Simulation summary

When the (11-20) surface plane of rhombohedral As1 Ga1 In1 P1 [No. 160] (8.3 Å thin film) is calculated with PET-OMAD-S (machine-learned potential), the surface formation energy is 0.55 J m⁻².
When the (100) surface plane of monoclinic Al5 As6 Ga1 [No. 12] (13.4 Å thin film) is calculated with SevenNet-0 (machine-learned potential), the surface formation energy is 0.21 J m⁻².
We ran PET-OMAD-S (machine-learned potential) on the (001) surface plane of orthorhombic Pb3 Se1 Te2 [No. 71] (13.4 Å thin film) and found that its surface formation energy is 0.31 J m⁻².
When the (11-20) surface plane of rhombohedral As1 Eu1 I1 Sr1 [No. 160] (8.9 Å thin film) is calculated with PET-OMat-S (machine-learned potential), the surface formation energy is 0.55 J m⁻².